{"formula": "ordered KLiSe₀.₅Te₀.₅", "sg": "P4mm", "case": "-2.4% uniaxial strain along [110]", "xc": "mBEEF", "calculated min. direct gap [eV]": 3.320}